Computed values

Q: What does hybrid DFT (HSE06) give for the N-Ca pair (N$_\text{O}$–Ca$_\text{Al}$) in corundum (aluminum oxide) (charge -1, spin 1/2, about C1 symmetry, nucleus: Al with 5 O at 1.88 to 1.97 Å and 1 N at 1.96 Å, 1.96 Å from the atom with the most spin) (remark: the isotropic part lacks core polarization)?
A: The smallest-magnitude principal value of the ²⁷Al hyperfine tensor is -18.9 MHz, the aluminum-27 A-tensor principal value ranked second by magnitude is -22.1 MHz and the ²⁷Al principal hyperfine constant A$_{ii}$ (largest in magnitude) is -22.2 MHz.